When Nb at the Σ19 (116)[1-10] symmetric tilt grain boundary in bcc Mo (one solute atom per 0.61 nm²) is calculated with GGA-PBEsol (remark: only its sign in r2SCAN was checked against measurements), the Rice-Wang change in cleavage work per impurity atom (negative when embrittling), impurity at its minimum-energy site on either cleaved surface is 0.26 eV.
We ran r²SCAN on S substituting for Mo at the metastable form of the coincidence interface of tetragonal MoSi2(110) with O-terminated α-quartz SiO2(0001) (area per solute 1.59 nm², supercell with 9:7 surface cells, rotation angle 19°, in-plane strains in SiO$_2$ of 4.4% and 4%) (remark: this method missed its lab check; an idealized interface, with no sites tried inside the SiO2; the partner has distorted; the clean interface may be only metastable; the host has moments that may be an artifact; the conductor would break within itself first; the fracture surfaces are metastable; the bare oxygen-rich face may have a lower form) and found that its Rice-Wang ΔW$_{sep}$ per solute, solute retained on the cleaved MoSi$_2$ surface (< 0 embrittling) is -0.17 eV and its change in interfacial work of separation ΔW$_{sep}$ per area, solute on the MoSi$_2$ side after fracture is -0.02 J/m².
When F segregant at the coincidence interface between Ir(111) and β-Si$_3$N$_4$(0001) (area per solute 1.60 nm², supercell with 25:3 surface cells, rotation angle 30°, in-plane strains in Si$_3$N$_4$ of 3.2% and 3.2%) is calculated with GGA-PBEsol (remark: the same calculation in r2SCAN missed its lab check; an idealized interface, with no sites tried inside the Si3N4), the solute-induced change in the work of separation per solute atom in the Rice-Wang model, solute on the Ir side after fracture (negative = embrittling) is -0.24 eV.
We ran GGA-PBEsol on Cl substituting for Al at the coincidence interface of Al-terminated θ-CuAl2(001) with TiN(001) (area per solute 0.72 nm², supercell with 1:4 surface cells, rotation angle 0°, in-plane strains in TiN of 0.3% and 0.3%) (remark: the same calculation in r2SCAN missed its lab check; an idealized interface, with no sites tried inside the TiN) and found that its Rice-Wang ΔW$_{sep}$ per solute, solute retained on the cleaved CuAl$_2$ surface (< 0 embrittling) is -2.35 eV.
When Mn substituting for Al at the Σ5 (310)[001] symmetric tilt grain boundary in CsCl-type RuAl (one solute atom per 0.84 nm²) is calculated with RPBE (remark: not checked against measurements; the host has moments that may be an artifact), the Δ(2γ_int) per solute atom in the Rice-Wang model, solute in the as-cleaved position (negative = embrittling) is 0.25 eV.
We ran GGA-PBEsol on sigma-5 (310)[001] symmetric tilt grain boundary in fcc Ir with Si impurity (1 solute atom per 0.94 nm²) (remark: only its sign in r2SCAN was checked against measurements) and found that its Rice-Wang change in cleavage work per impurity atom (negative when embrittling), impurity at its minimum-energy site on either cleaved surface is -1.23 eV.
We ran GGA-PBEsol on S on the Co site at the coincidence interface between CoAl(110) and Si-terminated 3C-SiC(111) (area per solute 0.90 nm², supercell with 8:11 surface cells, rotation angle 12.4°, in-plane strains in SiC of 3.1% and -3.3%) (remark: the same calculation in r2SCAN missed its lab check; an idealized interface, with no sites tried inside the SiC; the host has moments that may be an artifact; the interface was relaxed in a higher electronic state) and found that its Rice-Wang ΔW$_{sep}$ per solute, solute retained on the cleaved CoAl surface (< 0 embrittling) is -1.61 eV.
We ran r²SCAN on interstitial B at the metastable form of the Σ5 (310)[001] symmetric tilt grain boundary in θ-CuAl2 (1 solute atom per 0.91 nm²) (remark: not checked against measurements) and found that its Δ(2γ_int) per solute atom in the Rice-Wang model, solute in the as-cleaved position (negative = embrittling) is 0.41 eV, its ΔW$_{sep}$ (solute at its as-cleaved surface site) is 0.07 J/m² and its E$_{seg}$^FS of an interstitial solute from bulk CuAl$_2$, solute kept at its as-cleaved position (negative = bound) is -0.36 eV.
When O at the coincidence interface of Cu(111) with O-terminated α-quartz SiO2(0001) (area per solute 0.66 nm², supercell with 4:1 surface cells, rotation angle 0°, in-plane strains in SiO$_2$ of 2.8% and 2.8%) is calculated with RPBE (remark: the same calculation in r2SCAN missed its lab check; an idealized interface, with no sites tried inside the SiO2; the conductor would break within itself first; the bare oxygen-rich face may have a lower form), the solute-induced change in the work of separation per solute atom in the Rice-Wang model, solute on the Cu side after fracture (negative = embrittling) is -1.30 eV.
We ran GGA-PBEsol on P at the (11-23)[1-100] symmetric tilt grain boundary in hcp Ru (one solute atom per 0.83 nm²) (remark: only its sign in r2SCAN was checked against measurements) and found that its Δ(2γ_int) per solute atom in the Rice-Wang model, solute in the as-cleaved position (negative = embrittling) is -1.52 eV.
We ran RPBE on W at the coincidence interface of Ru(0001) with N-terminated wurtzite AlN(000-1) (one solute atom per 0.76 nm², matched at 4:3 surface cells, rotated by 30°, AlN strained by 0.5% and 0.5%) (remark: the same calculation in r2SCAN missed its lab check; an idealized interface, with no sites tried inside the AlN; includes a transfer of charge that parted faces wouldn't have) and found that its Rice-Wang ΔW$_{sep}$ per solute, solute retained on the cleaved AlN surface (< 0 embrittling) is -1.46 eV.
When P on the Ni sublattice at the Σ9 (221)[1$\bar{1}$0] symmetric tilt GB of CsCl-ordered NiAl (1 solute atom per 0.74 nm²) is calculated with GGA-PBEsol (remark: not checked against measurements; the cut leaves faces that lie above the crystal's plain ones), the Rice-Wang change in cleavage work per impurity atom (negative when embrittling), impurity at its minimum-energy site on either cleaved surface is -1.97 eV.
We ran RPBE on W_Rh at the Σ3 (111)[1$\bar{1}$0] STGB in CsCl-type RhAl (1 solute atom per 0.61 nm²) (remark: not checked against measurements; the fracture surfaces are metastable) and found that its Rice-Wang change in cleavage work per impurity atom (negative when embrittling), impurity at its minimum-energy site on either cleaved surface is 0.21 eV.
When substitutional Cl on Ti sites at the (131) twin boundary of C54-TiSi$_2$ (1 solute atom per 0.73 nm², axes chosen with a < b < c) is calculated with GGA-PBEsol (remark: not checked against measurements; a lower, rearranged form isn't counted), the Rice-Wang change in cleavage work per impurity atom (negative when embrittling), impurity at its minimum-energy site on either cleaved surface is -4.37 eV.
When interfacial S at coincident Cu(111)/3C-SiC($\bar{1}$$\bar{1}$$\bar{1}$) (C-terminated) (area per solute 0.72 nm², supercell with 13:9 surface cells, rotation angle 13.9°, in-plane strains in SiC of -1.4% and -1.4%) is calculated with GGA-PBEsol (remark: the same calculation in r2SCAN missed its lab check; an idealized interface, with no sites tried inside the SiC), the solute-induced change in the work of separation per solute atom in the Rice-Wang model, solute on the Cu side after fracture (negative = embrittling) is -0.98 eV.
We ran RPBE on Sn substituting for Mo at the (112)[1-10] symmetric tilt grain boundary in C11b MoSi2 (one solute atom per 0.82 nm²) (remark: not checked against measurements) and found that its Rice-Wang change in cleavage work per impurity atom (negative when embrittling), impurity at its minimum-energy site on either cleaved surface is -3.20 eV.